Calculated properties

At the DD-RSH-CAM level, vanadium (V, which isn't a vacancy) on Y's site in YAl3N4 (space group Cm) (an ordered alloy) shows a shortest V–N bond length, q = +2 of 1.77 Å, an off-centre displacement of the V atom at charge +2 of 0.04 Å, a shortest V–N bond length, q = +1 of 1.83 Å, an off-centre displacement of the V atom at charge +1 of 0.02 Å, a shortest V–N bond length, q = 0 of 1.93 Å and an off-centre displacement of the V atom at charge 0 of 0.02 Å.